Simulation summary

With r2SCAN, we obtain for Sc2Tc3Al [P63/mmc] a net spin moment of 0.00 μB/atom. Calculations on Fe<sub>6</sub>CoSn [No. 166] with r2SCAN yield a net spin moment of 2.24 μB/atom. Calculations on LiLuMg12Se13S [P3m1] with r2SCAN+rVV10 yield a net spin moment of 0.00 μB/atom. Calculations on Ti<sub>6</sub>B<sub>2</sub>C<sub>3</sub>O<sub>2</sub> [No. 166] with r2SCAN yield a net spin moment of 0.00 μB/atom.